DFT results

Calculations on Co3Ru (space group #187) with r²SCAN yield a degree of elongation of the equilibrium particle shape of 1.03, an equilibrium morphology flatness of 1, a proportion of the equilibrium particle surface occupied by the dominant facet type of 35 %, a weighted surface energy γ̄ (Wulff shape) of 2.35 J m-2, a ΔEf (5 nm particle) of 0.365 eV atom⁻¹ and a Wadell sphericity of the Wulff polyhedron of 0.95.
With r2SCAN+D4, we obtain for 2H-tantalum(IV) sulfide (space group #194) (remark: the magnetic order is undecided) a magnetization M of 0.24 μB per atom.